Compound  Space group  System  Functional  Remark  Surface energy γ relative to the bulk crystal and gas-phase H2 [J/m2]
lonsdaleite Ge(10-10) surface  -  H-terminated 6.9 Å slab  GGA-PBE  doubtful: it includes the strain energy of another functional's geometry  0.320
monoclinic Si(110) surface  C2/m  H-terminated 13.9 Å slab  GGA-PBEsol  -  0.138
zinc-blende SiGe  F-43m  (110) surface, 9.8 Å film, hydrogen-capped  GGA-PBEsol  -  0.253
4H-SiC  P63mc  (10-10) surface, 5.4 Å film, hydrogen-capped  GGA-PBE  -  -0.068